First-principles data

Q: What does optB88-vdW give for orthorhombic AlRhCu2Ni2 [Imm2, #44] (remark: doubtful: it includes the strain energy of another functional's geometry)?
A: The energy of formation is -0.10 eV per atom.

Task: estimate the GGA-PBEsol result for tetragonal Zr2PdCu [P4/mmm, #123].
Answer: energy of formation -0.37 eV per atom

Task: estimate the r2SCAN+D3(BJ)-ATM+SOC result for triclinic C12H24N2S2 [P-1, #2].
Answer: energy of formation -0.19 eV per atom

Task: estimate the r²SCAN result for orthorhombic MoRh5 [Cmmm, #65].
Answer: energy of formation -0.18 eV per atom

Q: What does rev-vdW-DF2 give for triclinic PdS2Cl6 [P-1, #2]?
A: The energy of formation is -0.45 eV per atom.

Q: What does GGA-PBEsol give for trigonal Ge2SnS2Te [P3m1, #156]?
A: The energy of formation is -0.26 eV per atom.

Q: What does GGA-PBEsol give for monoclinic Hg2Cd2S3Te [Cm, #8]?
A: The energy of formation is -0.33 eV per atom.

Task: estimate the PET-OMat-S (machine-learned potential) result for Cu2InSn [Pmc21].
Answer: energy of formation 0.02 eV per atom

Q: What does PET-OMat-S (machine-learned potential) give for rhombohedral Na2Cd2PSb [R3m, #160]?
A: The energy of formation is -0.28 eV per atom.

Q: What does RPA@r2SCAN give for tetragonal ZrNi2In5 [I4/mmm, #139] (remark: doubtful: it includes the strain energy of another functional's geometry)?
A: The energy of formation is -0.23 eV per atom.

Task: estimate the SCAN+rVV10 result for rhombohedral Ga3VO7 [R3m, #160] (remark: doubtful: it includes the strain energy of another functional's geometry).
Answer: energy of formation -2.25 eV per atom

Q: What does LAK give for hexagonal Ta6PtAl2 [P-62m, #189] (remark: doubtful: it includes the strain energy of another functional's geometry)?
A: The energy of formation is -0.29 eV per atom.